First-principles data

HSE06 on r2SCAN+rVV10 geometries run on yttrium-doped HfO2 in the polar Pca2_1 phase, Y on 12.5% of cation sites with compensating V_O on 3.12% of O sites, σ = 0, Hf28Y4O62 SQS (one configuration), lowest path found for P reversal of 32 f.u., no constraint on the path finished: calculated band gap E_g (at the transition state) = 5.63 eV
DFT-r2SCAN run on amorphous In-Ga-Zn oxide (In:Ga:Zn = 2:3:1), O atom (bonded to 2 In and 2 Zn; 2.55 Å from the defect) at interstitial H (charge -1; as H on metal; nearest metals In at 1.8 Å, Ga at 1.8 Å, Zn at 2.8 Å, Ga at 3.0 Å and In at 3.1 Å) (remark: not checked against measurements; a learned potential made the glass; usually not the lowest form at this charge; without the cell's charged background, about 0.2 eV higher per unit of positive charge; with the core hole its sign may differ) finished: ΔE_B(O 1s, initial state) with respect to the pristine-film O average = -0.09 eV, initial-state O 1s core-level shift (CLS) from the same atom's binding energy in the pristine structure = -0.42 eV
PBEsol on r2SCAN geometries run on orthorhombic Hf0.5Zr0.5O2 film between (001)-oriented tungsten electrodes, with 6.0 extra oxygen atoms per square nanometer, Cl on O's site (1.5 Å into the orthorhombic Hf0.5Zr0.5O2 from the electrode's outer plane that the polarization points towards; nearest its centre are Cl at 0.0 Å, W at 2.4 Å and Zr at 2.5 Å) in a stack (remark: atoms' shifts narrowly missed their lab check; one small model of the interface; the stack has a lower, rebuilt form; includes a wider rearrangement of the stack) finished: defect-induced W 4f BE shift in the initial-state approximation (one atom, 2.4 Å from the defect center) = -0.27 eV, defect-induced Zr 3d BE shift in the initial-state approximation (one atom, 2.5 Å from the defect center) = 0.08 eV, defect-induced W 4f BE shift in the initial-state approximation (one atom, 2.5 Å from the defect center) = -0.11 eV, initial-state ΔBE(O 1s) due to the defect (single atom, lower ΔBE of 2 site types 2.7 Å from defect center) = -0.22 eV, defect-induced O 1s core-level binding energy shift (initial-state approximation, mean of 2 atoms at 2.7 Å from the defect centre, higher-valued of 2 groups there) = 0.18 eV, defect-induced O 1s BE shift in the initial-state approximation (one atom, 2.8 Å from the defect center) = 0.06 eV
PBE0-D3(BJ)//ωB97X-D3(BJ) run on intermediate in the gas-phase ligand metathesis WO2Cl2 + BH3 → WH(O)2Cl + BH2Cl, spin multiplicity 1, containing both the breaking and the forming bonds (remark: not checked against measurements) finished: enthalpy minus the summed enthalpies of the isolated reactants, all at 298 K = -56.9 kJ mol⁻¹
r2SCAN+rVV10 on rescaled rev-vdW-DF2 geometries run on Si_Co antisite 0.7 Å below the Si-terminated CoSi2(111) surface (remark: the same calculation in rev-vdW-DF2 missed its lab check on pure metals; the thin clean slab is slightly more stable with its upper planes slid) finished: substitution energy ΔE_sub (Si source: solid Si, Co sink: bulk ferromagnetic Co) = 0.78 eV, impurity segregation energy, E(this site) − E(same site type 3.8 Å deep) = -0.92 eV
DFT-HSE06 run on wurtzite Al0.67Sc0.33N doped with 2.08% La on the cation sites, zero stress, one Al31Sc16LaN48 special quasirandom structure (SQS) (remark: the same calculation in r2SCAN+rVV10 missed its lab check) finished: ε_∞,⊥ = 4.85, ε∞ (E ∥ c) = 5.03
LAK on r2SCAN geometries run on Ti-doped β-Ga2O3 (C2/m, 2.5% of Ga sites substituted, 9.5×10²⁰ cm⁻³), neutral impurity under periodic boundary conditions, site surrounded by 6 O, cell held at the undoped r2SCAN lattice, without spin-orbit coupling (remark: the same calculation in HSE06 missed its lab check; dopant states pin the Fermi level, so the carrier count is an estimate) finished: calculated E_g(doped) − E_g(undoped), taken between host-like band edges = 0.081 eV
transition-state theory on ωB97M-V//r2SCAN+rVV10 run on a-SiO2 with a surface OH coverage of 4.1 per nm², reaction O-[C3H9Si]* + Ru(EtCp)2 → O-Ru(EtCp)* + [C3H9Si]EtCp (Ru(EtCp)2 = bis(ethylcyclopentadienyl)ruthenium) at a full inhibitor layer of hexamethyldisilazane (bound by SiMe3(NHSiMe3) + H* → SiC3H9* + SiC3H11N; 2.8 per nm²), 1.45 nm² supercell, gas pressure 10 Pa (remark: not checked against measurements; from a constrained structure, not a true saddle; one patch of a glass that a learned potential made; the final products' energy is unknown; the slab has a lower form; with estimated vibrations) finished: log10(net TOF / s⁻¹) at 150 °C, without competing reactions = -47.4, log10(net TOF / s⁻¹) at 250 °C, without competing reactions = -39.0, log10(net TOF / s⁻¹) at 350 °C, without competing reactions = -33.2